First-principles data

compound & system & functional & remark & mean NN distance d$_{NN}$ of O [Å] & smallest interatomic separation between O and its nearest neighbors (NN) [Å] & largest first-shell O–neighbor separation [Å] & displacement of the O atom from its ideal lattice site [Å] & mean bond distance between the atom to be replaced and its first neighbours in the perfect host crystal [Å] & average linear lattice expansion if the cell were free to relax [%] \\
\hline
4H-SiC:O (P63mc, [O] = 3.0×10²¹ cm⁻³, 6.25% of C sites) & periodic array of neutral dopants, site beside 4 Si (hexagonal), at the undoped r2SCAN lattice, site symmetry m & r²SCAN & not checked against measurements; the structure may be peculiar to so small a cell; another form is close in energy, and other methods may prefer it & 2.160 & 1.711 & 2.577 & 0.30 & 1.886 & 0.384 \\